{"formula": "4H-SiC(0001) surface with one OH group bonded to each topmost Si", "case": "reaction O-H* + Hf(MeCp)2Me(OMe) → O-Hf(MeCp)2Me* + MeOH (Hf(MeCp)2Me(OMe) = methoxo(methyl)bis(methylcyclopentadienyl)hafnium), slab cell with a surface area of 0.98 nm²", "xc": "r²SCAN+rVV10", "remark": "not checked against measurements; on the hexagonally stacked one of this polytype's two terraces", "reaction energy (from the separated reactants to the separated products) [eV]": 0.70}